Li on Ga's site next to a vacancy of O in beta-Ga2O3 (C2/m) (on the Ga site with 6 O neighbours at a mean 2.00 Å and the O site with 3 Ga neighbours at a mean 1.87 Å, net spin 1 μB at charge -1 and 0 μB at charge -2, in a metastable form at charge -1) was studied in HSE06 (remark: one charge is never the lowest (negative U); the host also self-traps holes; such values missed their lab check), where its luminescence band width at 0 K for capture of a hole by the defect with charge -2 equals 0.51 eV.
A Ga atom (bonded to 4 O; 2.33 Å from the defect) at interstitial H (charge -1; as a hydroxyl; nearest metals Ga at 2.2 Å, Ga at 2.3 Å, Ga at 2.3 Å, Ga at 2.6 Å and Ga at 2.7 Å) in amorphous oxide of In and Ga in the atomic ratio 1:5 was studied in HSE06 on r2SCAN geometries (remark: such values missed their lab check; a learned potential made the glass; metals trap two of the electrons, and in HSE06 such forms are almost never as stable as charge +1; includes a lasting rearrangement of the glass), where its C_Q (e²qQ/h) of ⁷¹Ga equals -17.6 MHz.
Within PBE0-D3(BJ)//ωB97X-D3(BJ), the gas-phase ligand exchange Ti(CH3)2Cp2 + AlCl3 → Ti(CH3)2CpCl + AlCpCl2 (remark: not checked against measurements) is found to have an enthalpy change from reactants to products at 298 K of 19.0 kJ mol⁻¹.
Within G0W0@ωB97X-D3(BJ)//ωB97X-D3(BJ), gaseous SnFBr2 (name: dibromofluorotin) (remark: not checked against measurements) is found to have a binding energy of occupied level 13, counted from the highest, with levels of like energy grouped of 17.3 eV, a binding energy of occupied level 14, counted from the highest, with levels of like energy grouped of 24.4 eV, a binding energy of occupied level 15, counted from the highest, with levels of like energy grouped of 24.7 eV and a binding energy of occupied level 16, counted from the highest, with levels of like energy grouped of 35.3 eV.
An O-site vacancy neighboring Zr-site La in zircon (ZrSiO$_4$) (charge 0, spin 1/2, about Cs symmetry, nucleus: La with 7 O at 2.31 to 2.45 Å, part of the defect, 3.62 Å from the atom with the most spin) was studied in PBEsol on HSE06 geometries (remark: this charge is never the stable one), where its net spin within the atom's Voronoi cell equals 0.078 electrons.
Within PBEsol, the band of the antisymmetric Mo-O stretch of O bonded to two Al and Mo (mixed with the skeletal bend at Al bonded to six O; 2 modes per cell) at the reacting site after the step O-H* + (O)2MoF4* → (O)3MoF3* + HF (earlier: MoF6 binds at O-H and loses F as HF, then the grafted group loses F as HF to another O-H) on hydroxylated α-Al$_2$O$_3$(0001) surface with 15.3 bridging OH groups per nm² (cell area 1.4 nm²) (remark: not checked against measurements; the product may have lower forms; less sure, as it couples to atoms that were held) is found to have an out-of-plane IR intensity per cell of 4.2 km/mol.
an As dangling bond (backed by two Ga and one As) with Se in place of the As near the interface of Al2O3 on As-terminated GaAs(001) (1.2 Å into the GaAs from interface 2, the lower As-terminated (001) face of GaAs against Al2O3) was studied in HSE06 (remark: one site in one model), where its total spin magnetic moment (q = 0) equals 0.00 Bohr magnetons, its d$_{min}$ of the Se atom (bond to As, q = 0) equals 2.448 Å and its q$_{IAO}$(Se), charge state 0 equals -0.05 e.
Within HSE06-D3(BJ)//r2SCAN+rVV10 with a ωB97M-V cluster correction, the etch step (*Ge)GeI3 + H(g) → *Ge• + GeHI3(g) (H• breaking the last Ge-Ge back bond) on H-terminated Ge(111) (one H per surface Ge atom) (1.25 nm² surface cell) (remark: not checked against measurements) is found to have a pre-reaction adsorption energy (negative = favorable) of 0.05 eV.